formula & case & functional & remark & overall reaction energy per atom removed [eV] \\
\hline
amorphous ZrF$_4$ & reaction Zr* + 4 F* + 4 H2(g) → Zr vacancy + ZrH4(g) + 4 HF(g) at a top Zr atom (originally bonded to 6 F), 1.39 nm² supercell & HSE06-D3(BJ)//r²SCAN+rVV10 & r2SCAN+rVV10 missed its lab check on which materials etch; one site of one small amorphous model & 11.67 \\